{"compound": "the aqueous cleavage of the Si-O bond of SiF-O at a corner of the cube Si8O12, whose other corners bear H (a cluster model of SiO2) by F⁻", "system": "3 further explicit waters, etchant at 1 mol/L, associative path", "method": "LC-ωPBE-D3(BJ)/SMD//B3LYP-D4", "remark": "this method missed its lab check", "Gibbs free energy of the reactant complex relative to the separated reactants at 25 °C [kJ mol⁻¹]": 38.3, "free energy of the Si–F bond-forming transition state TS1 relative to the isolated reactants at 25 °C [kJ mol⁻¹]": 45.5, "free energy ΔG of the reaction intermediate referenced to infinitely separated reactants (adduct, 25 °C) [kJ mol⁻¹]": 26.2, "ΔG‡(TS2) with respect to the separated reactants for Si–O bond scission at 25 °C [kJ mol⁻¹]": 78.7, "ΔGPC relative to isolated reactants (T = 25 °C) [kJ mol⁻¹]": 14.1}